1. CaTiO2S (P4/mmm): B3LYP theoretical Eg^dir 2.574 eV
2. Cd3MgCo2O6 (P31m): r²SCAN+rVV10 (remark: not the ground state) total magnetic moment per atom 0.5 μB/atom
3. Hg5SeTe4 (R3m): DFT (PBEsol) mean atomic volume 34 Å3/atom
4. AlVRe2 (F-43m): DFT (PBEsol) mean atomic volume 14 Å3/atom
5. K5AgS3 (P-62m), lattice parameters set to K5AgSe3 values: DFT (PBEsol) (remark: doubtful) orientationally averaged effective hole mass (harmonic average) 7.234 m₀
6. SiSn (F-43m): GFN1-xTB (tight binding) relative energy vs. the C222 polymorph 359.4 meV/atom
7. Sc5InN6 (C2/m): PET-OMat-S (machine-learned potential) E_f -1.6 eV atom⁻¹
8. Pt3TeSSe4 (Cm), pressure: 1 GPa: rev-vdW-DF2 DOS within ~0.2 eV of EF 0.234 states/eV per atom
9. AlNb3 (R-3m), lattice parameters set to AlMo3 values: DFT (PBEsol) average nearest-neighbour interatomic distance 2.695 Å, average distance from the Nb site to its 8 nearest neighbors 2.697 Å
10. TiO2 (P6_222), -4.5% biaxial (11-20) strain at constant perpendicular cell length: DFT (PBEsol) strain energy per atom 44.87 meV/atom, mean in-plane stress σ∥ (positive = tensile) -8.100 GPa
11. AlW2Mo3 (Pm), -1% isotropic strain within the (100) plane: DFT (PBEsol) DOS within ~0.2 eV of EF 0.531 states/eV per atom, strain energy per atom 4.643 meV/atom, mean in-plane stress σ∥ (positive = tensile) -4.757 GPa
12. NaCl-type LaTe: WC E_f -1.6 eV atom⁻¹ [expt.: formation enthalpy = -279.2 kJ/mol (298 K, Knudsen effusion mass spectrometry)]
13. CuZnS2 (Pmc2_1), uniaxially strained by -2.25% along [100]: PBE+D3 DOS within ~0.2 eV of EF 0.629 states/eV per atom
14. Pb2SiN2Cl2 (C2/m), pressure: 6 GPa: rVV10 longest N bond length in the first coordination shell 1.668 Å, ΔV/V0 -15.83 %
15. Mn2Mo (P6_3/mmc): DFT (PBEsol) DOS within ~0.4 eV of EF 1.258 states/eV per atom
16. Ti4CoAlN2 (P-6m2), pressure: 4.5 GPa: r2SCAN meta-GGA DOS within ~0.2 eV of EF 0.709 states/eV per atom
17. Tl2SnF6 (P-3m1): DFT (PBE) theoretical energy gap 4.3 eV
18. InGa3Al2N6 (Cm), +0.75% biaxial strain in the (001) plane: DFT (PBE) a-axis length 17.02 Å, length of lattice vector b 3.260 Å, cell parameter along the c axis 5.262 Å, crystallographic density Dx 5.255 g/cm3, average nearest-neighbour interatomic distance 1.946 Å, minimum first-shell distance around In 2.116 Å
19. NbW2Mo3 (Cmm2), +1.5% isotropic strain within the (010) plane: r2SCAN meta-GGA a-axis length 3.225 Å, length of lattice vector b 4.446 Å, cell parameter along the c axis 13.71 Å, crystallographic density Dx 12.64 g/cm3, average nearest-neighbour interatomic distance 2.746 Å, minimum first-shell distance around Mo 2.746 Å
20. HfWO5 (I4mm): LAK theoretical energy gap 2.0 eV
21. wurtzite LiF (P63mc), at 6 GPa: GW (G0W0@PBE) theoretical energy gap 12.4 eV [expt.: LiF (Fm-3m) at ambient pressure: band gap = 13.6 eV (direct, at zone centre)]
22. Sr2MgOsO6 (Fm-3m), +4.5% shear strain between [110] and [001]: DFT (PBEsol) DOS within ~0.2 eV of EF 0.430 states/eV per atom, DOS spin polarization near EF 46.16 %, maximum site-projected spin moment 1.095 μ_B, strain energy per atom 6.071 meV/atom, shear stress σs 3.545 GPa
23. HfTiO4 (C2/m), sheared by +4.5% between the [010] and [001] axes: DFT (PBE) strain energy per atom 3.745 meV/atom, shear stress σs 2.058 GPa
24. Ti2CdPb (Pmmm), +0.75% isotropic strain within the (001) plane: PET-OMAD-S (machine-learned potential) minimum optical phonon frequency ω_min at the Γ point (imaginary modes negative) 70.06 cm^-1